[RPBE//rev-vdW-DF2] reaction Pt(CH3)2(CO)2(g) + 2 (CH3)2NNH2(g) → Pt(s) + 2 CH3NCH2(g) + 2 HCN(g) + 2 CO(g) + 5 H2(g) (remark: this method missed its lab check, putting depositions too far uphill): electronic contribution to the reaction energy = 4.52 eV, ΔG at 200 °C with each gas at 1 bar = -1.94 eV, ΔG at 300 °C with each gas at 1 bar = -3.01 eV, ΔG at 400 °C with each gas at 1 bar = -4.08 eV
[r²SCAN] an O vacancy holding one H in amorphous In-Ta oxide (In:Ta = 5:1), charge +1, with H bonded to In at 1.79 Å, and 2.41 Å from the nearest O (remark: a learned potential made the glass; this method's wavenumbers just missed their lab check): harmonic ν_max of H = 1585 1/cm, q_Bader(H) = -0.48 e
[PBE0-D3(BJ)//ωB97X-D3(BJ)] product complex of the gas-phase silylation Ru(acac)2(CO)2 + SiH2Cl2 → Ru(SiHCl2)(acac)(CO)2 + Hacac, singlet; Hacac: acetylacetone (enol), acac: acetylacetonate (remark: not checked against measurements): ΔH(298 K) relative to separated reactants = -86.6 kJ/mol
[PBEsol ΔSCF on r²SCAN+rVV10 geometries] Cl-terminated Si0.5Ge0.5(100)-(2×1) (one Cl per dimer atom), surface Ge atom (bonded to Cl, Si and Ge, and to C of the adsorbate; 2.0 Å below the adsorbate-free surface's top heavy atom) beside reacted C2H4 (inserted into a surface Ge-Si bond), coverage 0.82 per nm² (remark: one random arrangement of the alloy; a 3p hole stands in for the 3d one; other products may be lower): Ge 3d5/2 core-level binding energy (CLBE, from the surface's pre-adsorption vacuum level, aligned to one measured peak) = 35.53 eV, Ge 3d5/2 binding energy shift relative to the substrate peak = 0.57 eV